Computed values

Compound & Symmetry & Method & Result \\
\hline
Cl$_{6}$Hg$_{3}$Se$_{2}$Zr & P2$_{1}$/c & r2SCAN+rVV10 & Hg rms displacement from equilibrium along a, ⟨u_a²⟩^(1/2), at 298 K 0.200 Å; r.m.s. amplitude of vibration of mercury parallel to the b axis at 298 K 0.146 Å; rms displacement of Hg along c at 298 K 0.149 Å; Zr rms displacement from equilibrium along a, ⟨u_a²⟩^(1/2), at 298 K 0.114 Å; r.m.s. amplitude of vibration of zirconium parallel to the b axis at 298 K 0.132 Å; rms displacement of Zr along c at 298 K 0.125 Å \\
α′-alane & - & r2SCAN & Al rms displacement from equilibrium along a, ⟨u_a²⟩^(1/2), at 298 K 0.084 Å; r.m.s. amplitude of vibration of aluminum parallel to the b axis at 298 K 0.085 Å; rms displacement of Al along c at 298 K 0.082 Å; H rms displacement from equilibrium along a, ⟨u_a²⟩^(1/2), at 298 K 0.154 Å; r.m.s. amplitude of vibration of hydrogen parallel to the b axis at 298 K 0.154 Å; rms displacement of H along c at 298 K 0.154 Å \\
AsCNb$_{2}$ MAX phase & - & r2SCAN & rms displacement of Nb along c at 298 K 0.052 Å; rms thermal displacement of Nb atoms normal to the c axis at 298 K 0.056 Å; rms displacement of C along c at 298 K 0.067 Å; rms thermal displacement of C atoms normal to the c axis at 298 K 0.064 Å; rms displacement of As along c at 298 K 0.053 Å; rms thermal displacement of As atoms normal to the c axis at 298 K 0.059 Å \\
horváthite-(Y) (CF$_{2}$NaO$_{3}$Y) & - & r2SCAN & F rms displacement from equilibrium along a, ⟨u_a²⟩^(1/2), at 298 K 0.130 Å; r.m.s. amplitude of vibration of fluorine parallel to the b axis at 298 K 0.090 Å; rms displacement of F along c at 298 K 0.100 Å \\
hexagonal BaAl2O4 & P63 & r2SCAN & rms displacement of Ba along c at 298 K 0.092 Å; rms thermal displacement of Ba atoms normal to the c axis at 298 K 0.097 Å; rms displacement of Al along c at 298 K 0.081 Å; rms thermal displacement of Al atoms normal to the c axis at 298 K 0.075 Å; rms displacement of O along c at 298 K 0.130 Å; rms thermal displacement of O atoms normal to the c axis at 298 K 0.110 Å \\
magnesium orthosilicate & Fddd & r2SCAN & O rms displacement from equilibrium along a, ⟨u_a²⟩^(1/2), at 298 K 0.089 Å; r.m.s. amplitude of vibration of oxygen parallel to the b axis at 298 K 0.076 Å; rms displacement of O along c at 298 K 0.084 Å \\
ScCrO3 & Pnma & r2SCAN+U & O rms displacement from equilibrium along a, ⟨u_a²⟩^(1/2), at 298 K 0.069 Å; r.m.s. amplitude of vibration of oxygen parallel to the b axis at 298 K 0.080 Å; rms displacement of O along c at 298 K 0.072 Å \\
AgAsRb$_{2}$S$_{4}$ & P$\bar{1}$ & r2SCAN+rVV10 & As rms displacement from equilibrium along a, ⟨u_a²⟩^(1/2), at 298 K 0.118 Å; r.m.s. amplitude of vibration of arsenic parallel to the b axis at 298 K 0.126 Å; rms displacement of As along c at 298 K 0.125 Å; S rms displacement from equilibrium along a, ⟨u_a²⟩^(1/2), at 298 K 0.145 Å; r.m.s. amplitude of vibration of sulfur parallel to the b axis at 298 K 0.160 Å; rms displacement of S along c at 298 K 0.147 Å \\
Mn$_{2}$S$_{4}$Zr & P4$_{1}$22 & r2SCAN & rms displacement of Mn along c at 298 K 0.112 Å; rms thermal displacement of Mn atoms normal to the c axis at 298 K 0.111 Å; rms displacement of Zr along c at 298 K 0.106 Å; rms thermal displacement of Zr atoms normal to the c axis at 298 K 0.104 Å; rms displacement of S along c at 298 K 0.100 Å; rms thermal displacement of S atoms normal to the c axis at 298 K 0.100 Å \\
CsO$_{6}$PuTe & Imma & r2SCAN & Te rms displacement from equilibrium along a, ⟨u_a²⟩^(1/2), at 298 K 0.056 Å; r.m.s. amplitude of vibration of tellurium parallel to the b axis at 298 K 0.072 Å; rms displacement of Te along c at 298 K 0.062 Å; O rms displacement from equilibrium along a, ⟨u_a²⟩^(1/2), at 298 K 0.100 Å; r.m.s. amplitude of vibration of oxygen parallel to the b axis at 298 K 0.110 Å; rms displacement of O along c at 298 K 0.104 Å \\
In(SeO3)F & P-1 & r2SCAN & O rms displacement from equilibrium along a, ⟨u_a²⟩^(1/2), at 298 K 0.137 Å; r.m.s. amplitude of vibration of oxygen parallel to the b axis at 298 K 0.106 Å; rms displacement of O along c at 298 K 0.110 Å; F rms displacement from equilibrium along a, ⟨u_a²⟩^(1/2), at 298 K 0.081 Å; r.m.s. amplitude of vibration of fluorine parallel to the b axis at 298 K 0.154 Å; rms displacement of F along c at 298 K 0.140 Å \\
brownmillerite AlMnO$_{5}$Sr$_{2}$ & - & r2SCAN+U & Sr rms displacement from equilibrium along a, ⟨u_a²⟩^(1/2), at 298 K 0.073 Å; r.m.s. amplitude of vibration of strontium parallel to the b axis at 298 K 0.080 Å; rms displacement of Sr along c at 298 K 0.084 Å; Mn rms displacement from equilibrium along a, ⟨u_a²⟩^(1/2), at 298 K 0.112 Å; r.m.s. amplitude of vibration of manganese parallel to the b axis at 298 K 0.055 Å; rms displacement of Mn along c at 298 K 0.054 Å \\
C4H8MnN2O6 & C2/c & r2SCAN+U+rVV10 & Mn rms displacement from equilibrium along a, ⟨u_a²⟩^(1/2), at 298 K 0.153 Å; r.m.s. amplitude of vibration of manganese parallel to the b axis at 298 K 0.115 Å; rms displacement of Mn along c at 298 K 0.132 Å; C rms displacement from equilibrium along a, ⟨u_a²⟩^(1/2), at 298 K 0.185 Å; r.m.s. amplitude of vibration of carbon parallel to the b axis at 298 K 0.138 Å; rms displacement of C along c at 298 K 0.172 Å \\
AsAuS & Pca2$_{1}$ & r2SCAN+rVV10 & Au rms displacement from equilibrium along a, ⟨u_a²⟩^(1/2), at 298 K 0.154 Å; r.m.s. amplitude of vibration of gold parallel to the b axis at 298 K 0.081 Å; rms displacement of Au along c at 298 K 0.080 Å; As rms displacement from equilibrium along a, ⟨u_a²⟩^(1/2), at 298 K 0.132 Å; r.m.s. amplitude of vibration of arsenic parallel to the b axis at 298 K 0.091 Å; rms displacement of As along c at 298 K 0.096 Å \\
CsCu$_{3}$O$_{2}$ & P$\bar{3}$m1 & r2SCAN & rms displacement of Cs along c at 298 K 0.148 Å; rms thermal displacement of Cs atoms normal to the c axis at 298 K 0.199 Å; rms displacement of Cu along c at 298 K 0.156 Å; rms thermal displacement of Cu atoms normal to the c axis at 298 K 0.127 Å; rms displacement of O along c at 298 K 0.153 Å; rms thermal displacement of O atoms normal to the c axis at 298 K 0.143 Å \\
chromium(II) orthosilicate & Fddd & r2SCAN+U & O rms displacement from equilibrium along a, ⟨u_a²⟩^(1/2), at 298 K 0.075 Å; r.m.s. amplitude of vibration of oxygen parallel to the b axis at 298 K 0.097 Å; rms displacement of O along c at 298 K 0.075 Å \\
K2CrCl5·H2O & Pnma & r2SCAN+U & K rms displacement from equilibrium along a, ⟨u_a²⟩^(1/2), at 298 K 0.194 Å; r.m.s. amplitude of vibration of potassium parallel to the b axis at 298 K 0.168 Å; rms displacement of K along c at 298 K 0.193 Å; Cr rms displacement from equilibrium along a, ⟨u_a²⟩^(1/2), at 298 K 0.121 Å; r.m.s. amplitude of vibration of chromium parallel to the b axis at 298 K 0.124 Å; rms displacement of Cr along c at 298 K 0.133 Å \\
alpha-chromium(III) phosphate & - & r2SCAN+U & O rms displacement from equilibrium along a, ⟨u_a²⟩^(1/2), at 298 K 0.081 Å; r.m.s. amplitude of vibration of oxygen parallel to the b axis at 298 K 0.072 Å; rms displacement of O along c at 298 K 0.076 Å \\
Ag$_{2}$Ba$_{2}$HfSe$_{5}$ & C2/m & r2SCAN+rVV10 & Ag rms displacement from equilibrium along a, ⟨u_a²⟩^(1/2), at 298 K 0.164 Å; r.m.s. amplitude of vibration of silver parallel to the b axis at 298 K 0.159 Å; rms displacement of Ag along c at 298 K 0.150 Å; Ba rms displacement from equilibrium along a, ⟨u_a²⟩^(1/2), at 298 K 0.128 Å; r.m.s. amplitude of vibration of barium parallel to the b axis at 298 K 0.093 Å; rms displacement of Ba along c at 298 K 0.108 Å \\
MgAl(HPO$_{4}$)(PO$_{4}$)·2H$_{2}$O & P2$_{1}$ & r2SCAN & H rms displacement from equilibrium along a, ⟨u_a²⟩^(1/2), at 298 K 0.186 Å; r.m.s. amplitude of vibration of hydrogen parallel to the b axis at 298 K 0.170 Å; rms displacement of H along c at 298 K 0.187 Å; P rms displacement from equilibrium along a, ⟨u_a²⟩^(1/2), at 298 K 0.079 Å; r.m.s. amplitude of vibration of phosphorus parallel to the b axis at 298 K 0.079 Å; rms displacement of P along c at 298 K 0.079 Å \\
C$_{4}$H$_{14}$Al$_{2}$N$_{2}$O$_{10}$P$_{2}$ & P2$_{1}$/c & r2SCAN+rVV10 & Al rms displacement from equilibrium along a, ⟨u_a²⟩^(1/2), at 298 K 0.094 Å; r.m.s. amplitude of vibration of aluminum parallel to the b axis at 298 K 0.072 Å; rms displacement of Al along c at 298 K 0.080 Å; C rms displacement from equilibrium along a, ⟨u_a²⟩^(1/2), at 298 K 0.137 Å; r.m.s. amplitude of vibration of carbon parallel to the b axis at 298 K 0.127 Å; rms displacement of C along c at 298 K 0.119 Å \\
AgO$_{4}$PdRh & Imma & r2SCAN & Rh rms displacement from equilibrium along a, ⟨u_a²⟩^(1/2), at 298 K 0.063 Å; r.m.s. amplitude of vibration of rhodium parallel to the b axis at 298 K 0.077 Å; rms displacement of Rh along c at 298 K 0.065 Å; O rms displacement from equilibrium along a, ⟨u_a²⟩^(1/2), at 298 K 0.080 Å; r.m.s. amplitude of vibration of oxygen parallel to the b axis at 298 K 0.089 Å; rms displacement of O along c at 298 K 0.080 Å \\
LiUO$_{2}$(PO$_{4}$)·4H$_{2}$O & P4/n & r2SCAN+rVV10 & rms displacement of Li along c at 298 K 0.146 Å; rms thermal displacement of Li atoms normal to the c axis at 298 K 0.149 Å; rms displacement of U along c at 298 K 0.112 Å; rms thermal displacement of U atoms normal to the c axis at 298 K 0.087 Å; rms displacement of H along c at 298 K 0.186 Å; rms thermal displacement of H atoms normal to the c axis at 298 K 0.194 Å \\
BaBiClO$_{2}$ & Cmcm & r2SCAN & Ba rms displacement from equilibrium along a, ⟨u_a²⟩^(1/2), at 298 K 0.099 Å; r.m.s. amplitude of vibration of barium parallel to the b axis at 298 K 0.105 Å; rms displacement of Ba along c at 298 K 0.097 Å; Bi rms displacement from equilibrium along a, ⟨u_a²⟩^(1/2), at 298 K 0.100 Å; r.m.s. amplitude of vibration of bismuth parallel to the b axis at 298 K 0.098 Å; rms displacement of Bi along c at 298 K 0.083 Å \\
KLiO$_{5}$Si$_{2}$ & P2$_{1}$ & r2SCAN & Si rms displacement from equilibrium along a, ⟨u_a²⟩^(1/2), at 298 K 0.086 Å; r.m.s. amplitude of vibration of silicon parallel to the b axis at 298 K 0.075 Å; rms displacement of Si along c at 298 K 0.081 Å; O rms displacement from equilibrium along a, ⟨u_a²⟩^(1/2), at 298 K 0.108 Å; r.m.s. amplitude of vibration of oxygen parallel to the b axis at 298 K 0.103 Å; rms displacement of O along c at 298 K 0.109 Å \\
B$_{2}$O$_{5}$Th & C2/c & r2SCAN & Th rms displacement from equilibrium along a, ⟨u_a²⟩^(1/2), at 298 K 0.068 Å; r.m.s. amplitude of vibration of thorium parallel to the b axis at 298 K 0.075 Å; rms displacement of Th along c at 298 K 0.078 Å; B rms displacement from equilibrium along a, ⟨u_a²⟩^(1/2), at 298 K 0.079 Å; r.m.s. amplitude of vibration of boron parallel to the b axis at 298 K 0.100 Å; rms displacement of B along c at 298 K 0.091 Å \\
LaScSi & I4/mmm & r2SCAN & rms displacement of La along c at 298 K 0.082 Å; rms thermal displacement of La atoms normal to the c axis at 298 K 0.087 Å; rms displacement of Sc along c at 298 K 0.105 Å; rms thermal displacement of Sc atoms normal to the c axis at 298 K 0.093 Å; rms displacement of Si along c at 298 K 0.088 Å; rms thermal displacement of Si atoms normal to the c axis at 298 K 0.088 Å \\
Cu$_{6}$MoSe$_{8}$Ti & P$\bar{4}$2m & r2SCAN & rms displacement of Se along c at 298 K 0.102 Å; rms thermal displacement of Se atoms normal to the c axis at 298 K 0.102 Å \\
O$_{6}$RhScSr$_{3}$ & R$\bar{3}$c & r2SCAN & rms displacement of O along c at 298 K 0.074 Å; rms thermal displacement of O atoms normal to the c axis at 298 K 0.082 Å \\
Cl$_{2}$Re$_{3}$Se$_{4}$Tl & P$\bar{1}$ & r2SCAN+rVV10 & Tl rms displacement from equilibrium along a, ⟨u_a²⟩^(1/2), at 298 K 0.169 Å; r.m.s. amplitude of vibration of thallium parallel to the b axis at 298 K 0.191 Å; rms displacement of Tl along c at 298 K 0.214 Å; Re rms displacement from equilibrium along a, ⟨u_a²⟩^(1/2), at 298 K 0.075 Å; r.m.s. amplitude of vibration of rhenium parallel to the b axis at 298 K 0.084 Å; rms displacement of Re along c at 298 K 0.085 Å \\
ScSe$_{2}$ & C2/m & r2SCAN & Sc rms displacement from equilibrium along a, ⟨u_a²⟩^(1/2), at 298 K 0.094 Å; r.m.s. amplitude of vibration of scandium parallel to the b axis at 298 K 0.096 Å; rms displacement of Sc along c at 298 K 0.090 Å; Se rms displacement from equilibrium along a, ⟨u_a²⟩^(1/2), at 298 K 0.082 Å; r.m.s. amplitude of vibration of selenium parallel to the b axis at 298 K 0.100 Å; rms displacement of Se along c at 298 K 0.091 Å \\
TlHP2O7 & P21/c & r2SCAN & P rms displacement from equilibrium along a, ⟨u_a²⟩^(1/2), at 298 K 0.097 Å; r.m.s. amplitude of vibration of phosphorus parallel to the b axis at 298 K 0.091 Å; rms displacement of P along c at 298 K 0.108 Å; O rms displacement from equilibrium along a, ⟨u_a²⟩^(1/2), at 298 K 0.145 Å; r.m.s. amplitude of vibration of oxygen parallel to the b axis at 298 K 0.134 Å; rms displacement of O along c at 298 K 0.144 Å \\